Computed values

- Au2SbSe3 (P-1): r²SCAN+rVV10 volume 28.3 Å³/atom
- Ru3P4 (Pmn21): r²SCAN+rVV10 volume 14.5 Å³/atom
- iodine trifluoride (Pnma): r²SCAN+rVV10 volume 17.2 Å³/atom
- KSbO2 (C2/c): r²SCAN+rVV10 volume 18.1 Å³/atom
- Hg3IrO6 (R-3c): DFT-r2SCAN volume 15.6 Å³/atom
- Y4CoSi2 (Pnma): DFT-r2SCAN volume 24.0 Å³/atom
- Sc3AsSe6 (P1): r²SCAN+rVV10 volume 24.3 Å³/atom
- K4Ti2ZnAs4 (P-42m): DFT-r2SCAN volume 27.1 Å³/atom
- MnScN2 (P21/c): DFT-r2SCAN volume 10.4 Å³/atom
- ZrWO5 (P21/c): DFT-r2SCAN volume 12.9 Å³/atom
- YRhTiO5 (C2/c): DFT-r2SCAN volume 12.4 Å³/atom
- AlCrGeSe5 (P21/c): r²SCAN+rVV10 volume 27.4 Å³/atom
- Ag2HfVO5 (C2/c): r²SCAN+U volume 13.8 Å³/atom
- LaCr3 (P21/m): DFT-r2SCAN volume 20.1 Å³/atom
- Ni12Ga7GeAs4 (P-6m2): DFT-r2SCAN volume 13.9 Å³/atom
- YBiO (P2/m): r²SCAN+rVV10 volume 22.1 Å³/atom
- BiMnO3 (C2/c): r²SCAN+U volume 12.3 Å³/atom
- Ba2CuO2(BO3) (P63/m): DFT-r2SCAN volume 16.0 Å³/atom
- FeGa2S5 (Pnnm): r²SCAN+rVV10 volume 18.9 Å³/atom
- RhOSe (P21/c): r²SCAN+rVV10 volume 14.2 Å³/atom
- IrTa2O7 (Pnma): r²SCAN+rVV10 volume 11.5 Å³/atom
- Ba2ScSbO6 (Fm-3m): DFT-r2SCAN volume 13.9 Å³/atom
- V2Mn6Ru16CuAl6Si (Fm-3m): DFT-r2SCAN volume 13.1 Å³/atom
- ScGa5As (Pmm2): DFT-r2SCAN volume 20.5 Å³/atom